Simulation summary

| Formula | Symmetry | Case | experimental value | Theory | Remark | Result |
|---|---|---|---|---|---|---|
| La₂Pd₂Pb | P4/mbm | - | - | PBEsol | without LO-TO splitting | highest optical phonon frequency at Γ 149 cm^-1 |
| GaAlN₂ | P3m1 | -2.25% uniaxial strain along [0001], other dimensions held | - | HSE06@PBE | - | computed energy gap 4.18 eV |
| YAsSe₂Te | - | ultrathin sheet | - | PBEsol | - | ⟨d_NN⟩ 2.774 angstrom; thickness d from the bottommost to the topmost atom 6.524 angstrom; lattice constant a 4.012 angstrom; average distance from the Y site to its 6 nearest neighbors 2.847 angstrom |
| MgHg₂ZnO₄ | Pmmm | at 4 GPa | - | r²SCAN | - | atomic volume 12.2 Å³/atom |
| wurtzite InN | P6₃mc | - | formation enthalpy = -0.104 eV/atom (298 K) | PET-OMAD-S (machine-learned potential) | - | E_form -0.01 eV/atom |
| CaCoSi₂O₆ pyroxene | - | -1% uniaxial strain along [010] | - | PBEsol | - | maximum distance from Ca to its first-shell neighbors 2.654 angstrom; average Poisson strain 0.264 % |
| KCu7O4 | C2/m | - | - | PBE+D4 | - | computed energy gap 0.71 eV |
| Zr₂Mo₃C₃Sn₂ | P3m1 | at 6 GPa | - | PBE | - | dilatation ΔV/V -4.420 % |